Simulation summary

Compound  Symmetry  Method  Formation energy from the elements [eV atom⁻¹]
LuCo4Au  F-43m  DFT-r2SCAN  -0.2
Sr2Lu2O5 (strontium lutetium oxide)  Cmcm  DFT-HSE06  -3.2